Calculated properties

- Ir(CH₂CHCH₂)₃/H₂O thermal ALD process for Ir on Ir(100), doses: 10 Pa for 2 s then 100 Pa for 10 s, with 5 s purges: a mean-field microkinetic model on r²SCAN+rVV10//rev-vdW-DF2 (worse than guessing on published processes) (remark: this model missed its lab check; the model has no sink for the precursor's carbon, so any that stays limits growth; no growth of Ir, with solid C favoured; that may be false, as this functional puts deposition too far uphill) net GPC (Ir, 100 °C) 0.00 atoms/nm²